{"formula": "Ag₂OsBr₆", "sg": "R3̄", "xc": "r2SCAN+rVV10", "average Bader charge of Ag [e]": 0.53, "average Bader charge of Os [e]": 1.10, "average Bader charge of Br [e]": -0.36}